## the aqueous equilibrium [SbF5(OH)]⁻ + HF ⇌ [SbF6]⁻ + H2O
ωB97M-V/SMD//B3LYP-D4 with 12 explicit outer waters results
remark: not checked against measurements, and ωB97M-V/SMD's mean absolute error on binding constants is 1.8 log units
log10 of the equilibrium constant at 25 °C: -1.9
standard Gibbs energy of reaction at 25 °C: 10.9 kJ/mol

## gaseous S2Cl2, name: disulfur dichloride
ωB97M-V//ωB97X-D3(BJ) results
Cl 3p share of the extra electron's orbital in the relaxed anion: 52 %
S 3p share of the extra electron's orbital in the relaxed anion: 44 %
root-mean-square radius of the extra electron's orbital in the relaxed anion: 2.1 Å

## a Si dangling bond (backed by two Ge and one O) near the interface of HfO2/SiO2 on Si0.75Ge0.25(001) strained to Si, 0.4 Å into the Si0.75Ge0.25 from interface 4, the lower (001) face of Si0.75Ge0.25 against SiO2, total charge 0, reaction: Si-H + H2O → Si-OH + H2
HSE results
remark: one path at one site in one model; the molecule starts bonded to another atom; the products have a lower arrangement; not checked against measurements
reaction energy (final less initial state): 0.99 eV

## gas-phase dissociative electron attachment e⁻ + SiMeI → SiMe + I⁻
r2SCAN-D4//ωB97X-D3(BJ) results
remark: not checked against measurements
thermochemical threshold energy at 0 K: 0.07 eV

## hexagonal ruthenium metal (Ru) (P6<sub>3</sub>/mmc, hexagonal), substitutional Hf impurity
r2SCAN + defect scattering theory results
residual resistivity in the dilute limit (averaged over directions): 4.48 μΩ cm per at.%
residual resistivity in the dilute limit (along a): 4.82 μΩ cm per at.%
residual resistivity in the dilute limit (along c): 3.79 μΩ cm per at.%

## one H sitting in an O vacancy of amorphous Ga-Zn oxide having Ga:Zn = 2:1, mean over 8 sites with 3 Ga around the site, Fermi level at the conduction band minimum, against ½O2 and ½H2
HSE results
remark: a learned potential made the glass; not checked against measurements; some of its traps are shallow in r2SCAN, and may ionise in a larger cell
formation energy (charge -1): 4.37 eV

## rock salt AlN with Mg on 12.5% of the cation sites and Hf on 12.5% of the cation sites, stress-free, one quasi-random Al36Mg6Hf6N48 cell
LDA results
remark: the same calculation in r2SCAN+rVV10 missed its lab check
energy relative to the wurtzite phase: 60.6 meV per formula unit

## Ge–Si bond cleavage in GeH<sub>2</sub>(SiH<sub>3</sub>)-SiH<sub>3</sub> (a cluster model of SiGe) by H<sub>3</sub>PO<sub>4</sub> in aqueous solution, direct mechanism with no adduct intermediate, 3 additional explicit waters, etchant concentration 1 mol/L
ωB97M-V/SMD//B3LYP-D4 results
remark: this method missed its lab check; ωB97M-V's barriers for Ge and SiGe are far above those from measured etch rates
gas-phase electronic part of the Gibbs energy barrier at 25 °C: 86.8 kJ/mol
continuum solvation part of the Gibbs energy barrier at 25 °C: 46.1 kJ/mol
zero-point part of the Gibbs energy barrier at 25 °C: -3.5 kJ/mol
thermal enthalpy part of the Gibbs energy barrier at 25 °C: -2.3 kJ/mol
entropic (-TΔS) part of the Gibbs energy barrier at 25 °C: 58.9 kJ/mol

## non-crystalline In-Ga oxide of metal composition In:Ga = 1:1, Ga atom (bonded to 4 O; 3.85 Å from the defect) at interstitial H (charge -1; as H on metal; nearest metals Ga at 1.8 Å, In at 2.0 Å, In at 2.7 Å, In at 3.1 Å and In at 3.4 Å)
HSE06 on r2SCAN geometries results
remark: such values missed their lab check; a learned potential made the glass; usually not the lowest form at this charge; includes a lasting rearrangement of the glass
quadrupole coupling C_Q of ⁷¹Ga: 14.2 MHz

## aqueous half-reaction [MoOF5]⁻ + e⁻ ⇌ [MoOF5]²⁻
PBE0-D3(BJ)/SMD//B3LYP-D4 with 12 explicit outer waters results
remark: the method's mean absolute error on like measurements is 0.19 V
standard reduction potential vs SHE: 1.01 V

## trigonal Ti<sub>3</sub>O (P-31c, trigonal)
r2SCAN+rVV10//rev-vdW-DF2 results
remark: not checked against measurements
harmonic free energy of formation at 200 °C (from solid Ti and O2 gas at 1 bar): -1.437 eV/atom
harmonic free energy of formation at 300 °C (from solid Ti and O2 gas at 1 bar): -1.409 eV/atom
harmonic free energy of formation at 400 °C (from solid Ti and O2 gas at 1 bar): -1.381 eV/atom

## solid Ga2(NMe2)4(Me)2, type: molecular crystal, space group: P21/c, Z (primitive): 4, model: ordered (actual crystal disordered)
r2SCAN-D4//rev-vdW-DF2 results
remark: the same calculation in rev-vdW-DF2 missed its lab check on differences between like compounds; melting and decomposition are ignored; this method overstates metal-organics' vapor pressures, on average over tenfold
log10 of the vapor pressure in Pa (25 °C): -0.1
log10 of the vapor pressure in Pa (75 °C): 2.4
log10 of the vapor pressure in Pa (125 °C): 4.2
sublimation temperature at a vapor pressure of 1 Torr: 343 K

## second transition state in the aqueous cleavage of the Si-Si bond of Si(SiH3)2(OH)-SiH3 (a cluster model of silicon) by HF, 4 further explicit waters, etchant at 1 mol/L, associative path; at this point: Si-Si breaks
B3LYP-D4/C-PCM results
Si-Si distance (bond to the leaving group): 3.478 Å
magnitude of the imaginary frequency: 122 cm-1

## 4H-silicon carbide (P6<sub>3</sub>mc, hexagonal), N incorporated on the C sublattice paired with a missing C atom, 4H polytype, charge 0, spin 1/2, on the hexagonal site of C and the quasi-cubic site of C, about Cs symmetry, nucleus: C with 4 Si at 1.87 to 1.89 Å, 1.88 Å from the atom with the most spin, mean of 2 alike
DD-PBE0 on HSE06 geometries results
isotropic ¹³C hyperfine coupling a: 6.44 MHz
axial ¹³C hyperfine coupling b (A∥ = a + 2b): 2.01 MHz
net spin on the atom (in its Voronoi cell): 0.018 electrons

## hexagonal gallium(III) nitride, F incorporated on the N sublattice paired with P incorporated on the N sublattice, q = 0
r²SCAN results
remark: such values missed their lab check, which had only other elements
initial-state Ga 2p binding-energy shift from the perfect crystal (one atom 1.8 Å from the defect's centre): -0.15 eV
initial-state Ga 2p binding-energy shift from the perfect crystal (one atom 2.5 Å from the defect's centre, the lower in value of 2 sorts there): 0.52 eV
initial-state Ga 2p binding-energy shift from the perfect crystal (one atom 2.5 Å from the defect's centre, the higher in value of 2 sorts there): 0.59 eV
initial-state Ga 2p binding-energy shift from the perfect crystal (mean over 2 atoms 2.7 Å from the defect's centre): 0.11 eV
initial-state Ga 2p binding-energy shift from the perfect crystal (one atom 3.0 Å from the defect's centre): 0.11 eV
initial-state Ga 2p binding-energy shift from the perfect crystal (one atom 3.3 Å from the defect's centre): -0.08 eV

## La<sub>2</sub>O<sub>3</sub> with an amorphous structure, reaction La-O + HF → La-F + H-O of one molecule with one La-O bond, breaking one 2.36 Å bond, chosen for its low saddle-point energy, between an attacked La with 6 O ligands and a leaving O linking 3 La at 106° and 106° to the bond
r2SCAN+rVV10 results
remark: this method missed its lab check on reaction energies; a learned potential made the glass; other bonds change too; the search is unsure in glasses with a metal; the molecule falls apart with no barrier; the attacked bond doesn't fully break
free energy of reaction (each gas at 1 bar, 25 °C): -2.15 eV
free energy of reaction (each gas at 1 bar, 400 °C): -1.64 eV
free energy of reaction (each gas at 1 bar, 900 °C): -0.98 eV